WMoSe$_4$ (space group P$\bar{6}$m2), +2.4% (0001) biaxial strain; r2SCAN+rVV10; strain energy 16.90 meV atom⁻¹; direction-averaged in-plane stress σ$_{ip}$ (positive for tension) 5.231 GPa